Al6Rh3W2Nb (space group Cmmm) by HSE => calculated electronic band gap 0.00 eV
In3Sb2 (10-10) (space group P-3m1), slab thickness = 17.0 Å by HSE => calculated electronic band gap 0.00 eV
CuO2Br, (11-20)-oriented slab, thickness t ≈ 9 Å (ordered-cell indices), Co substitution at the outermost Cu sites by HSE => calculated electronic band gap 0.00 eV
BiRh2La2, (100)-oriented slab, thickness t ≈ 8 Å (ordered-cell indices), Pr substitution at the outermost La sites by GGA-PBEsol => calculated electronic band gap 0.00 eV
Nb2PtS4Se2 (space group C2/m), ultrathin sheet, 2-layer stack by HSE06+D3(BJ) => calculated electronic band gap 0.00 eV
Ti5Mg (11-20) (space group P-6m2), slab thickness = 8.8 Å by HSE => calculated electronic band gap 0.00 eV
Zr6VGa2 (space group P-62m), (10-10) surface, 6.5 Å film by HSE => calculated electronic band gap 0.00 eV
Tl2SeI4 (1 0 1) (space group I4/mmm), slab thickness = 5.9 Å by HISS => calculated electronic band gap 2.66 eV
MgLa2 (space group Cmcm), (001) surface, 11.4 Å film by HSE12s => calculated electronic band gap 0.00 eV
Ni3Ru5 (11-20) (space group P3m1), slab thickness = 5.3 Å by r²SCAN (remark: doubtful) => calculated electronic band gap 0.00 eV
CsRbZn2P2 (space group P-3m1), (11-20) surface, 6.1 Å film by HSE => calculated electronic band gap 1.69 eV
CuIrS2 (space group P21/m) by GGA-PBEsol => calculated electronic band gap 0.72 eV
AlGa2N2P (1 0 0) (space group Imm2), slab thickness = 8.5 Å by PBEsol+D3(BJ) => calculated electronic band gap 1.56 eV
CuAuCaGe2 (space group I-4m2) by GGA-PBEsol => calculated electronic band gap 0.00 eV
Zr6C2N (space group P4_2/mnm) by r²SCAN => calculated electronic band gap 0.00 eV
ordered Mg0.5Cd0.25Hg0.25Se (space group I-4) by B3PW91 => calculated electronic band gap 2.36 eV